First-principles data

Task: estimate the PW91 result for BaRh₂AsP (100) (I4mm, #107) (5.9 Å film).
Answer: near-Fermi-level density of states (DOS, window half-width ≈ 0.2 eV) 0.685 states/eV per atom

Q: What does r²SCAN give for Sc4O3S3 (R32)?
A: The electron effective mass is 1.94 m0.

Task: estimate the WC result for B2 CsCl (110) (11.5 Å film).
Answer: E_vac − E_CBM 0.8 eV

Q: What does LDA give for PbCdSeTe (R3m, #160)?
A: The modulus of rigidity (Hill average) is 23.54 GPa, the Young's modulus E in the Hill approximation is 62.54 GPa, the c11 is 91.14 GPa, the c12 is 44.02 GPa, the c13 is 48.74 GPa and the c33 is 81.74 GPa.